Computed values

C6TaTi5 in C2/m; r2SCAN; net magnetic moment μ 0.0 μ_B/atom
CLaNa2O7P in P2_1/m; r2SCAN; net magnetic moment μ 0.0 μ_B/atom
Co10OsB3 in Fm-3m; r2SCAN; net magnetic moment μ 0.9 μ_B/atom
cubic perovskite BaMoO3 in Pm-3m; r2SCAN; net magnetic moment μ 0.0 μ_B/atom